* interstitial H near the SiO2/Ge(001) interface, 5.6 Å into the amorphous SiO2 from interface 2, bonded to 1 O at charge +1, bonded to 1 Si at charge -1: r²SCAN (remark: one site in one model; shallow levels aren't counted; its depth differs with its charge) stable charge state throughout the Ge band gap 1 e